Computed values

formula  symmetry  functional  remark  calculated band gap [eV]
MnSn2  Fddd  DFT (PBEsol)  not the ground state  0.00
SnSi3O8  P3  RPBE  -  3.42